Calculated properties

With r²SCAN+rVV10 with HSE06 band edges, we obtain for the Ru_i defect in rock-salt PbSe (Fm-3m) (in the growth that favours it most, with chemical potentials relative to the elements of 0 eV for Ru) (remark: a lower state may be missing; not checked against measurements) a formation energy E_f of the defect with charge +3 for a Fermi level at the top of the valence band of 2.24 eV, a formation energy E_f of the defect with charge +2 for a Fermi level at the top of the valence band of 2.31 eV, a formation energy E_f of the defect with charge +1 for a Fermi level at the top of the valence band of 2.51 eV, a formation energy E_f of the defect with charge 0 for a Fermi level at the top of the valence band of 3.09 eV, a formation energy E_f of the defect with charge -1 for a Fermi level at the top of the valence band of 3.85 eV and a formation energy E_f of the defect with charge -2 for a Fermi level at the top of the valence band of 4.81 eV.
Calculations on the band of the symmetric C-H stretch of CH3 bonded to Si (one mode per cell) at the reacting site after the step SiHMe3 → SiMe3* + H* on clean Mo(110) (1.1 nm² cell) with r²SCAN+rVV10 (remark: not checked against measurements; the product may have lower forms) yield an infrared intensity per cell for polarization perpendicular to the surface of 9.7 km/mol.
Calculations on an O atom (bonded to 3 In and 1 Ga; 3.99 Å from the defect) at interstitial H (charge +1; as a hydroxyl; nearest metals Ga at 2.5 Å, In at 2.5 Å, Ga at 2.7 Å, In at 2.7 Å and Ga at 3.0 Å) in amorphous In-Ga-O with In:Ga = 3:1 with LAK on r²SCAN geometries (remark: such values missed their lab check; a learned potential made the glass; includes a lasting rearrangement of the glass) yield a ¹⁷O quadrupolar coupling constant C_Q of 2.22 MHz.
With DD-PBE0 on HSE06 geometries, we obtain for Sc_Al–Zr_Al in AlN (charge 0, spin 1/2, about C1 symmetry, nucleus: Al with 4 N at 1.84 to 1.91 Å, 5.35 Å from the atom with the most spin) (remark: the isotropic part lacks core polarization) an isotropic ²⁷Al HFCC of 15.4 MHz and a ²⁷Al anisotropic hyperfine constant b (A∥ = a + 2b) of 0.74 MHz.
With RPBE, we obtain for an ordered alloy with Nb substituting for 1 of 16 Cu atoms in Cu (Fm-3m) (neutral Cu15Nb cell of symmetry Im-3m) an average lattice constant a (per host unit cell) of 3.721 angstrom.
With LAK on r²SCAN geometries, we obtain for a Ga atom (bonded to 5 O; to 4 O without the defect; 2.63 Å from the defect) at interstitial H (charge -1; as H on metal; nearest metals Ga at 1.7 Å, Ga at 1.8 Å, Ga at 2.6 Å, Ga at 2.9 Å and Ga at 3.2 Å) in a-Ga2O3 (remark: such values missed their lab check; a learned potential made the glass; usually not the lowest form at this charge) a gallium-71 quadrupolar coupling C_Q of 13.1 MHz.
With DD-RSH-CAM, we obtain for the Pd_i defect in cubic ordered In0.25Al0.75As (P-43m) (an ordered alloy) (remark: a lower state may be missing; this method missed its lab check on levels) a zero-phonon line energy E_ZPL for capture of an electron by the defect with charge +1 of 2.08 eV, a Franck–Condon relaxation energy on electron trapping by the +1 charge state of 0.24 eV, a photoluminescence peak energy for radiative recombination of a conduction-band electron with the defect in charge state +1 of 1.85 eV and a FWHM at 300 K of the luminescence from electron capture by a centre of charge +1 of 0.27 eV.
With PBEsol, we obtain for the band of the antisymmetric Si-C stretch of CH3 bonded to Si (mixed with the rock of CH3 bonded to Si; 2 modes per cell) at the reacting site after the step SiHMe3 → SiMe3* + H* on clean Ir(111) (1.0 nm² cell) (remark: not checked against measurements; the product may have lower forms) an infrared intensity per cell for polarization perpendicular to the surface of 0.0 km/mol.
With r²SCAN, we obtain for the Hg_Sn defect in rutile SnO2 (P4_2/mnm) (net spin 1 μB at charge -1 and 0 μB at charge -2) (remark: from an extrapolated curve; such barriers missed their lab check, and real ones can be far lower) a classical barrier to hole trapping by the defect in charge state -2, from configuration-coordinate curves of 0.38 eV.
With PBEsol on HSE06 geometries, we obtain for the Ir_Si defect in alpha-quartz SiO2 (P3_221) (charge -1, spin 1, about C2 symmetry, nucleus: O with 2 Si at 1.59 to 1.61 Å, 4.35 Å from the atom with the most spin, mean of 2 alike) a ¹⁷O isotropic hyperfine coupling constant of -0.93 MHz, a ¹⁷O dipolar hyperfine coupling T (A∥ = a_iso + 2T) of -0.21 MHz, a ¹⁷O CQ of -5.02 MHz and an integrated spin magnetization in the atom's Voronoi volume of 0.003 electrons.
Calculations on the band of the Ge-H stretch of GeH bonded to three Ge (one mode per cell) at the reacting site before the step I* + H* → HI(g) (at facing atoms of two dimer rows (Ge-I and Ge-H)) on otherwise clean Ge(001)-(2×1) surface (2.6 nm² cell) with r²SCAN+rVV10 (remark: not checked against measurements) yield an infrared intensity per cell for polarization perpendicular to the surface of 14 km/mol.
Calculations on La_Ca–Vac_Ca in cubic CaF2 (in its lowest form at each charge) with DD-r²SCAN (remark: not checked against measurements) yield a lowest eigenvalue of the elastic dipole tensor in charge state -1, with the Fermi level at the VBM (positive for lattice expansion) of 11.2 eV, a median eigenvalue of Pij for q = -1 and EF = Ev (positive = lattice expansion) of 12.4 eV and an elastic dipole tensor, max. principal value (q = -1, EF at VBM, > 0 for expansion) of 13.7 eV.